Q: What does r²SCAN+rVV10 give for a C atom (in C5MoO5; bonded to O and Mo; one of 2 alike) of the adsorbed product of the step Mo(CO)6 → Mo(CO)5* + CO* on bare Ta(110) slab (at a coverage of 0.81/nm²) (remark: the product may have lower forms)?
A: The bond length C-O is 1.15 Å, the bond length C-Mo is 1.99 Å and the height above the adsorbate-free surface's top heavy atom is 3.6 Å.

Q: What does r²SCAN+rVV10 give for a C atom (in CO; bonded to O, and to 4 W of the surface) of the adsorbed product of the step CCTBA → CO* + C11H10Co2O5* (CCTBA dissociates at its Co-C bond) on bare W(110) (coverage 0.88 per nm²) (remark: the product may have lower forms)?
A: The bond length C-O is 1.25 Å, the shortest bond length C-W (to the surface) is 1.99 Å, the longest bond length C-W (to the surface) is 2.69 Å and the height above the adsorbate-free surface's top heavy atom is 1.5 Å.

Q: What does r²SCAN+rVV10 give for a C atom (bonded to O and 2 C, and to O of the surface) of intact adsorbed hexafluoroacetylacetone (enol) on clean anatase TiO2(101) surface (at a coverage of 0.86/nm²) (remark: at best metastable, as a reacted form is lower)?
A: The bond length C-O is 1.39 Å, the shortest bond length C-C is 1.50 Å, the longest bond length C-C is 1.54 Å, the bond length C-O (to the surface) is 1.42 Å and the height above the adsorbate-free surface's top heavy atom is 1.6 Å.

Q: What does r²SCAN+rVV10 give for a C atom (in C5HF6O2; bonded to O and 2 C; one of 2 alike) of reacted hexafluoroacetylacetone (enol) (split into C5HF6O2 (on Y) and H (on O)) on fluorinated (111) surface of cubic bixbyite Y2O3 with 3.1 bridging F atoms per nm² (at a coverage of 0.52/nm²) (remark: other products may be lower)?
A: The bond length C-O is 1.27 Å, the shortest bond length C-C is 1.39 Å, the longest bond length C-C is 1.53 Å and the height above the adsorbate-free surface's top heavy atom is 1.4 Å.

Q: What does r²SCAN give for C on O's site next to Sc on Hf's site in HfZrO4 (space group Pc) (polar orthorhombic phase, Hf and Zr in alternate (001) planes, charge +1, at a 3-fold site of O, C1 symmetry) (remark: the structure may be metastable in r2SCAN; the ground state's spin is unsure)?
A: The bond length C-O (the shortest at the defect, 96-site cell, one k-point) is 1.427 Å and the net spin moment is 0 μB.

Q: What does r²SCAN+rVV10 give for a C atom (bonded to O and Co) of intact adsorbed Co(CO)3(NO) on bare Cu(111) (coverage 1.14 per nm²)?
A: The bond length C-O is 1.14 Å, the bond length C-Co is 1.77 Å and the height above the adsorbate-free surface's top heavy atom is 3.5 Å.

Q: What does r²SCAN+rVV10 give for a C atom (in C6O5W; bonded to O and W, and to N of the surface) of reacted W(CO)6 (split into C6O5W (on Al and N) and O (on Al)) on bare, unpassivated (10-10) AlN (at a coverage of 1.08/nm²) (remark: other products may be lower)?
A: The bond length C-O is 1.28 Å, the bond length C-W is 2.23 Å, the bond length C-N (to the surface) is 1.40 Å and the height above the adsorbate-free surface's top heavy atom is 1.3 Å.

Task: estimate the r²SCAN+rVV10 result for a C atom (bonded to O and W, and to N of the surface) of intact adsorbed W(CO)6 on bare, unpassivated (10-10) GaN (at a coverage of 1.01/nm²) (remark: at best metastable, as a reacted form is lower).
Answer: bond length C-O 1.27 Å, bond length C-W 2.26 Å, bond length C-N (to the surface) 1.38 Å and height above the adsorbate-free surface's top heavy atom 1.2 Å